DFT results

CaAs2O6 [P-31m, #162] was studied in r²SCAN, where its wavenumber shift per unit pressure of the highest-lying mode equals 4.8 cm-1/GPa, its mode Grüneisen parameter γ(ω_max) equals 0.77, its minimum mode Grüneisen parameter γ_min (ω ≥ 50 cm-1) equals 0.29 and its modulus of volume elasticity equals 122 GPa. hexagonal perovskite rubidium magnesium hydride was studied in r²SCAN, where its max. phonon frequency equals 1332 1/cm, its DOS-weighted average phonon frequency ωav equals 579 1/cm, its Debye characteristic temperature from the first moment of the phonon spectrum equals 1111 K, its largest gap in the vibrational density of states (VDOS) equals 129 1/cm, its ZPVE equals 107.7 meV/atom and its gravimetric heat capacity at constant volume (298 K) equals 0.624 J/(g K). Within r²SCAN, Cu2HgSiS4 [I-42m, #121] (remark: without LO-TO splitting) is found to have a highest Γ-point phonon frequency of 504 1/cm. Within r2SCAN+rVV10 and r2SCAN, Ga2Te2Se [Cc, #9] is found to have a maximum longitudinal piezoelectric coefficient e33* of 0.25 C m⁻², a maximum d33 over all directions of 6.1 pC/N, a largest shear piezoelectric modulus d of 8.1 pC/N, a hydrostatic piezoelectric strain coefficient (magnitude) of 4.0 pC/N, a largest longitudinal piezoelectric voltage constant of 68.2 mV m/N and a maximum thickness-mode electromechanical coupling coefficient k_t² of 1.3 %.